Simulation summary

Si, Au$_{\mathrm{i}}$, charge 0, spin 1/2, about Td symmetry, nucleus: Si with 4 Si at 2.34 to 2.35 Å, 4.83 Å from the atom with the most spin, mean of 4 alike by HSE (remark: this charge is never the stable one; probably depends on the cell's size) => local spin population from Voronoi analysis 0.037 electrons, site-projected net spin of s character (PAW sphere) 0.008 electrons, atomic p spin population ρ$_p$ (PAW sphere) 0.012 electrons